alpha-Sr2VO4 [I4/mmm], K substituting for V, 1 in 5
functional: PBEsol
energy of substitution: 5.83 eV

rubidium copper zirconium sulfide (Rb2Cu2ZrS4) [C2/m], (010) surface, 3.8 Å thin film
functional: r2SCAN
CBM depth below vacuum: 1.72 eV

RuI3 [R-3], sheet, 3 layers
functional: r²SCAN+rVV10+SOC
average DOS within approximately ±0.2 eV of the Fermi level: 1.002 states/eV per atom

diiron silicide [P-62m], Co(Fe) (13-fold site), 1/18 substitution
functional: r²SCAN+rVV10
average DOS within approximately ±0.4 eV of the Fermi level: 0.484 states/eV per atom
spin polarization ratio near the Fermi energy: -63.67 %
net spin magnetic moment per cell: 37.45 μ_B
maximum atom-resolved spin moment: 2.594 μ_B

aluminum zirconium carbide (Al4Zr2C5) [R-3m], In(Al) (site 2 of 2), x_In = 25%
functional: AM05
average DOS within approximately ±0.4 eV of the Fermi level: 0.157 states/eV per atom

Tl3AsSe2S [Cm]
functional: PBEsol
reciprocal of the direction-averaged inverse hole effective mass: 0.292 m_0
maximum zone-centre phonon frequency ω_max of the modelled cell: 335.2 cm-1
ΔE_mix vs. R3m Tl3AsSe3 and R3m Tl3AsS3: 1.768 meV atom⁻¹

Rb-K-Sn-Bi compound RbKSn2Bi2 [P3m1], Sb(Bi) (site 2 of 2), 1/8 substitution
functional: r²SCAN+SOC
energy of substitution: -0.26 eV

Ni-Pt-Al compound NiPtAl4 [P4/mmm]
functional: LDA
average DOS within approximately ±0.4 eV of the Fermi level: 0.419 states/eV per atom

Nb-Ni-Pt compound Nb4NiPt3 [Fmm2]
functional: PET-OMat-S (machine-learned potential)
isotropic aggregate VS: 2.320 km s⁻¹
θD from elastic constants: 307.2 K

hafnium vanadium carbide (Hf4VC5) [I4/mmm], (001) surface, 11.2 Å thin film
functional: r2SCAN
electron work function: 3.92 eV

Pt-Pd-Zn compound Pt2PdZn4 [I4/mmm], Cd(Zn), 1/16 substitution
functional: PET-MAD-S 1.6 (machine-learned potential)
energy of substitution: 0.51 eV

tantalum niobium tungsten carbide (Ta3Nb3W2C4) [P3m1], Zr(Ta) (site 2 of 3), 1/12 substitution
functional: PBEsol
average DOS within approximately ±0.4 eV of the Fermi level: 0.402 states/eV per atom